Computed values

DFT-r2SCAN predicts that TiMnB [P-62m, #189] has a lightness in the CIE L*a*b* color space of 76, an a* of 6, a CIELAB b* (+ yellow, − blue) of 0.00 and a CIELAB chroma C* of 6.

DFT-r2SCAN predicts that CaPd4ZnAl2 [R-3m] has a lightness in the CIE L*a*b* color space of 84, an a* of 0.00, a CIELAB b* (+ yellow, − blue) of 12 and a CIELAB chroma C* of 12.

DFT-r2SCAN predicts that TaV6W5 [Immm, #71] has a lightness in the CIE L*a*b* color space of 79, an a* of 0.00, a CIELAB b* (+ yellow, − blue) of 0.00 and a CIELAB chroma C* of 0.00.

r2SCAN+rVV10 predicts that Au2SnBi [Pmmn, #59] has a lightness in the CIE L*a*b* color space of 89, an a* of -1, a CIELAB b* (+ yellow, − blue) of 7 and a CIELAB chroma C* of 7.

DFT-r2SCAN predicts that HfZrNi [Cm, #8] has a lightness in the CIE L*a*b* color space of 80, an a* of 1, a CIELAB b* (+ yellow, − blue) of 2 and a CIELAB chroma C* of 3.

DFT-r2SCAN gives La2CS [R-3m, #166] a lightness in the CIE L*a*b* color space of 56, an a* of 5, a CIELAB b* (+ yellow, − blue) of 0.00 and a CIELAB chroma C* of 5.

DFT-r2SCAN predicts that Ti2RuGa2 [P4/mbm, #127] has a lightness in the CIE L*a*b* color space of 80, an a* of 0.00, a CIELAB b* (+ yellow, − blue) of -1 and a CIELAB chroma C* of 1.

DFT-r2SCAN gives Mg8Ga2Si [C2/m] a lightness in the CIE L*a*b* color space of 88, an a* of -1, a CIELAB b* (+ yellow, − blue) of -3 and a CIELAB chroma C* of 3.

DFT-r2SCAN gives MgRh2Ir [Cmmm, #65] a lightness in the CIE L*a*b* color space of 89, an a* of -2, a CIELAB b* (+ yellow, − blue) of 6 and a CIELAB chroma C* of 6.

DFT-r2SCAN gives La3Ni6Zn5 [Immm, #71] a lightness in the CIE L*a*b* color space of 81, an a* of -1, a CIELAB b* (+ yellow, − blue) of 4 and a CIELAB chroma C* of 4.

DFT-r2SCAN predicts that WRh3Ga2 [P4/mmm, #123] has a lightness in the CIE L*a*b* color space of 80, an a* of 3, a CIELAB b* (+ yellow, − blue) of 4 and a CIELAB chroma C* of 5.

DFT-r2SCAN predicts that BaAu6Si2 [P4/mmm, #123] has a lightness in the CIE L*a*b* color space of 73, an a* of -2, a CIELAB b* (+ yellow, − blue) of -6 and a CIELAB chroma C* of 7.

DFT-r2SCAN predicts that SrLa2Ag3 [P4/mmm] has a lightness in the CIE L*a*b* color space of 75, an a* of 0.00, a CIELAB b* (+ yellow, − blue) of 9 and a CIELAB chroma C* of 9.

DFT-r2SCAN predicts that La3Mg3Ir2In [P-62m] has a lightness in the CIE L*a*b* color space of 79, an a* of 1, a CIELAB b* (+ yellow, − blue) of 0.00 and a CIELAB chroma C* of 1.

DFT-r2SCAN predicts that Fe5Ni [Cmmm, #65] has a lightness in the CIE L*a*b* color space of 79, an a* of 0.00, a CIELAB b* (+ yellow, − blue) of 2 and a CIELAB chroma C* of 2.

DFT-r2SCAN gives YMgAu2Ga2 [P-3m1, #164] a lightness in the CIE L*a*b* color space of 70, an a* of 8, a CIELAB b* (+ yellow, − blue) of -4 and a CIELAB chroma C* of 9.

DFT-r2SCAN gives ErH3 [P-3c1] a lightness in the CIE L*a*b* color space of 58, an a* of 1, a CIELAB b* (+ yellow, − blue) of -4 and a CIELAB chroma C* of 4.

DFT-r2SCAN gives NbCuGe [I4/mmm, #139] a lightness in the CIE L*a*b* color space of 76, an a* of 0.00, a CIELAB b* (+ yellow, − blue) of 4 and a CIELAB chroma C* of 4.

DFT-r2SCAN predicts that Y2AuSn [P21/m] has a lightness in the CIE L*a*b* color space of 74, an a* of 1, a CIELAB b* (+ yellow, − blue) of 10 and a CIELAB chroma C* of 10.

DFT-r2SCAN predicts that SrLa3Zn4 [P4/mmm, #123] has a lightness in the CIE L*a*b* color space of 83, an a* of -6, a CIELAB b* (+ yellow, − blue) of 0.00 and a CIELAB chroma C* of 6.

DFT-r2SCAN gives NaCl-type TmAs a lightness in the CIE L*a*b* color space of 67, an a* of 1, a CIELAB b* (+ yellow, − blue) of 2 and a CIELAB chroma C* of 2.

DFT-r2SCAN gives YScIr2 [P4/mmm, #123] a lightness in the CIE L*a*b* color space of 78, an a* of 6, a CIELAB b* (+ yellow, − blue) of 23 and a CIELAB chroma C* of 24.

DFT-r2SCAN gives Nb6MoNi [I4/mmm, #139] a lightness in the CIE L*a*b* color space of 85, an a* of 0.00, a CIELAB b* (+ yellow, − blue) of 5 and a CIELAB chroma C* of 5.

DFT-r2SCAN gives PdPt6Sb2 [Immm] a lightness in the CIE L*a*b* color space of 78, an a* of 4, a CIELAB b* (+ yellow, − blue) of 3 and a CIELAB chroma C* of 5.

DFT-r2SCAN predicts that NbPdPt2 [Pmmn, #59] has a lightness in the CIE L*a*b* color space of 80, an a* of -1, a CIELAB b* (+ yellow, − blue) of 0.00 and a CIELAB chroma C* of 1.

DFT-r2SCAN predicts that YbAgGa2 [Pnma, #62] has a lightness in the CIE L*a*b* color space of 79, an a* of 2, a CIELAB b* (+ yellow, − blue) of -4 and a CIELAB chroma C* of 5.

DFT-r2SCAN predicts that Zr2Pt9Al [P4/mmm, #123] has a lightness in the CIE L*a*b* color space of 81, an a* of 0.00, a CIELAB b* (+ yellow, − blue) of -2 and a CIELAB chroma C* of 2.

DFT-r2SCAN gives La2ScIr4Ga3 [P-4m2] a lightness in the CIE L*a*b* color space of 76, an a* of 1, a CIELAB b* (+ yellow, − blue) of -1 and a CIELAB chroma C* of 1.

r2SCAN+rVV10 gives Au2Bi3 [P2_1/m, #11] a lightness in the CIE L*a*b* color space of 86, an a* of 1, a CIELAB b* (+ yellow, − blue) of 2 and a CIELAB chroma C* of 3.

DFT-r2SCAN gives TiTa3W4 [Immm, #71] a lightness in the CIE L*a*b* color space of 78, an a* of 1, a CIELAB b* (+ yellow, − blue) of 2 and a CIELAB chroma C* of 2.

r2SCAN+rVV10 gives Y4RuTe3 [Cmmm, #65] a lightness in the CIE L*a*b* color space of 69, an a* of -7, a CIELAB b* (+ yellow, − blue) of 10 and a CIELAB chroma C* of 12.

DFT-r2SCAN predicts that Sr2Ca2In2N [I4_1/amd, #141] has a lightness in the CIE L*a*b* color space of 73, an a* of 1, a CIELAB b* (+ yellow, − blue) of -2 and a CIELAB chroma C* of 3.